Calculated properties

oxygen vacancy in low-density amorphous InGaZnO4 (4.75 g/cm³), 168-atom sample no. 5
functional: DD-PBE0
remark: a learned potential made the glass; not checked against measurements; corrected for the glass's own relaxation
long-range migration barrier from the lowest-energy site, charge state +2: 1.51 eV

amorphous indium gallium oxide (In:Ga = 1:2 in atomic ratio) with interstitial hydrogen, mean over samples
functional: DFT-HSE06
remark: a learned potential made the glass; the activation energy is too high, to judge by measurements
long-range migration barrier from the lowest-energy site, charge state +1: 1.41 eV

H_i in a-In2O3, 180-atom sample no. 4
functional: DFT-HSE06
remark: a learned potential made the glass; the activation energy is too high, to judge by measurements
long-range migration barrier from the lowest-energy site, charge state +1: 1.38 eV

oxygen vacancy in amorphous In–Ga–O (In:Ga = 3:1), 180-atom sample no. 6
functional: DFT-r2SCAN
remark: a learned potential made the glass; not checked against measurements; corrected for the glass's own relaxation
long-range migration barrier from the lowest-energy site, charge state +2: 1.25 eV